Q: What does DFT-r2SCAN give for the (130) surface of BaLaAgTe3 (space group Cmcm)?
A: The γ_surf is 0.36 J m-2.

Task: estimate the DFT-r2SCAN result for a (310)-oriented Ni₄Si surface (space group I4/m) (nonmagnetic calculation).
Answer: γ_surf 2.33 J m-2